According to GW (G₀W₀@r²SCAN), Sc<sub>2</sub>NF<sub>3</sub> in #224 has a theoretical band-gap energy of 3.4 eV.